{"compound": "(100) tetragonal YAuCuSi2 surface", "space_group": "I-4m2", "system": "thickness t = 6.1 Å", "method": "r²SCAN+SOC", "remark": "doubtful: it includes the strain energy of another functional's geometry", "surface energy per unit area [J m-2]": 1.53}
{"compound": "(001) tetragonal CaPt4Ge2 surface", "space_group": "P42/mnm", "system": "thickness t = 9.8 Å", "method": "TM", "remark": "doubtful: it includes the strain energy of another functional's geometry", "surface energy per unit area [J m-2]": 1.70}
{"compound": "(001) C54 RuAl2 surface", "system": "thickness t = 8.8 Å", "method": "PET-OMat-S+D3(BJ) (machine-learned potential)", "surface energy per unit area [J m-2]": 2.21}
{"compound": "(100) orthorhombic Mn5Fe surface", "space_group": "Cmmm", "system": "thickness t = 10.5 Å", "method": "GGA-PBEsol", "remark": "doubtful: the cells may be in different spin or electronic states, so their differences needn't come from the stated change", "surface energy per unit area [J m-2]": 3.46}
{"compound": "MgRh2Ni", "space_group": "I-4m2", "system": "(100) surface, 3.7 Å film", "method": "r²SCAN", "surface energy per unit area [J m-2]": 1.71}
{"compound": "Zn2InSb2", "space_group": "P-3m1", "system": "(11-20) surface, 4.3 Å film", "method": "HSEsol+SOC", "remark": "doubtful: it includes the strain energy of another functional's geometry", "surface energy per unit area [J m-2]": 0.43}
{"compound": "(010) monoclinic RuRh2Pt6 surface", "space_group": "C2/m", "system": "thickness t = 7.7 Å", "method": "MACE-MPA-0 (machine-learned potential)", "surface energy per unit area [J m-2]": 2.15}
{"compound": "(110) tetragonal Sc4FeGa3 surface", "space_group": "P4/mmm", "system": "thickness t = 9.1 Å", "method": "MACE-MPA-0 (machine-learned potential)", "surface energy per unit area [J m-2]": 1.30}
{"compound": "InSeO3F", "space_group": "P21/m", "system": "(100) surface, 8.4 Å film", "method": "GGA-PBEsol", "surface energy per unit area [J m-2]": 0.39}
{"compound": "(010) monoclinic NiCu5Al4 surface", "space_group": "Cm", "system": "thickness t = 6.1 Å", "method": "WC", "remark": "doubtful: it includes the strain energy of another functional's geometry", "surface energy per unit area [J m-2]": 1.76}
{"compound": "(110) cubic PdAgZnIn surface", "space_group": "F-43m", "system": "thickness t = 9.0 Å", "method": "GAM", "surface energy per unit area [J m-2]": 0.81}
{"compound": "monoclinic cobalt monosilicide (CoSi)", "space_group": "P21/c", "system": "(010) slab, thickness t = 8.7 Å", "method": "GGA-PBEsol", "surface energy per unit area [J m-2]": 2.31}